Calculated properties

r2SCAN meta-GGA gives the Li-Sm-Sn compound LiSmSn$_{2}$ (Cmcm, no. 63) a density of 6.89 g/cm³.

r2SCAN meta-GGA predicts that La5NiPb3 (P63/mcm) has a density of 7.87 g/cm³.

r2SCAN+rVV10 predicts that C$_{36}$H$_{34}$O$_{2}$ (P-1, no. 2) has a density of 1.32 g/cm³.

r2SCAN meta-GGA predicts that Ba$_{2}$PtSnO$_{6}$ (barium platinum tin oxide) (R-3m, no. 166) has a density of 7.79 g/cm³.

Experimentally, La2Zr2O7 (Fd-3m) has a density of 5940 kg/m³. r2SCAN meta-GGA predicts that La$_{2}$Zr$_{2}$O$_{7}$ (lanthanum zirconium oxide) (Cmc2$_{1}$, no. 36) has a density of 5.83 g/cm³.

r2SCAN+U gives Sr$_{2}$TaVO$_{6}$ (strontium tantalum vanadium oxide) (P2$_{1}$/c, no. 14) a density of 6.70 g/cm³.

r2SCAN+U predicts that CoCu$_{2}$LaO$_{7}$Ra$_{2}$ (Pmmm, no. 47) has a density of 7.84 g/cm³ and a formation energy with spin-orbit coupling of -2.087 eV/atom.

r2SCAN meta-GGA gives the Mg-Pt-Ga compound Mg$_{2}$PtGa$_{6}$ (C2/m, no. 12) a density of 6.99 g/cm³.

r2SCAN+U predicts that NiBO3 (R-3c) (remark: elastically unstable) has a density of 4.64 g/cm³.

r2SCAN meta-GGA predicts that Ba2LaTaO6 (R-3) has a density of 7.08 g/cm³.

r2SCAN meta-GGA predicts that LaScCu2As4 (P4mm) has a density of 6.72 g/cm³.

r2SCAN meta-GGA gives the Sr-Ir-Pt-Sn compound Sr$_{2}$IrPt$_{3}$Sn$_{4}$ (P-4m2, no. 115) (remark: elastically unstable) a density of 10.4 g/cm³.

r2SCAN meta-GGA gives CsBrF2 (R-3m) a density of 3.36 g/cm³.

r2SCAN meta-GGA gives Ba3Sr2Ag (Immm) a density of 3.38 g/cm³.

r2SCAN meta-GGA predicts that the Ta-Fe-Pt compound Ta$_{2}$FePt$_{9}$ (P4/mmm, no. 123) has a density of 19.6 g/cm³.

r2SCAN meta-GGA gives the Ti-Cr-Ir compound Ti$_{5}$CrIr$_{4}$ (P4/mmm, no. 123) (remark: elastically unstable) a density of 12 g/cm³.

r2SCAN+rVV10 gives C$_{12}$H$_{9}$BrClN$_{3}$O$_{3}$ (Cc, no. 9) a density of 1.92 g/cm³.

r2SCAN meta-GGA predicts that O$_{21}$Se$_{6}$Sr$_{4}$V$_{2}$ (Fdd2, no. 43) has a density of 4.22 g/cm³.

r2SCAN meta-GGA gives the Zr-Co-Zn compound Zr$_{4}$Co$_{3}$Zn (Pmm2, no. 25) a density of 7.41 g/cm³.

r2SCAN meta-GGA gives AgAl2O2(PO4) (C2/c) a density of 4.02 g/cm³.

r2SCAN meta-GGA predicts that BaAg$_{2}$GaS$_{4}$ (barium silver gallium sulfide) (I222, no. 23) has a density of 4.97 g/cm³.

r2SCAN meta-GGA predicts that C$_{2}$N$_{4}$Si (Pn-3m, no. 224) (remark: elastically unstable) has a density of 1.23 g/cm³.

r2SCAN+U predicts that Sr3V(BO3)3 (R-3) has a density of 4.32 g/cm³.

r2SCAN meta-GGA predicts that Ti$_{3}$IrO (titanium iridium oxide) (I4/mcm, no. 140) has a density of 8.70 g/cm³.

r2SCAN meta-GGA gives the Ba-Cu-Ga-Al compound Ba$_{2}$CuGa$_{3}$Al$_{4}$ (P-4m2, no. 115) a density of 4.92 g/cm³.

r2SCAN meta-GGA gives Mn3Fe2 (P4132) a density of 7.00 g/cm³.

r2SCAN+rVV10 gives C$_{20}$H$_{20}$AgF$_{6}$N$_{4}$Sb (I-4, no. 82) a density of 1.96 g/cm³.

r2SCAN meta-GGA gives Ag$_{2}$InSbSe$_{4}$ (I-4m2, no. 119) a density of 6.90 g/cm³.

r2SCAN meta-GGA predicts that the Ti-Bi compound Ti$_{7}$Bi$_{2}$ (P-62m, no. 189) has a density of 7.18 g/cm³.

r2SCAN meta-GGA gives the La-Ni-Pd-Sn compound La$_{2}$NiPd$_{3}$Sn$_{4}$ (P-4m2, no. 115) a density of 8.44 g/cm³.

r2SCAN meta-GGA gives Ca3InSn3 (C2/m) (remark: elastically unstable) a density of 4.77 g/cm³.

r2SCAN meta-GGA gives Ag$_{3}$SnF$_{8}$ (silver tin fluoride) (C222, no. 21) (remark: elastically unstable) a density of 4.61 g/cm³.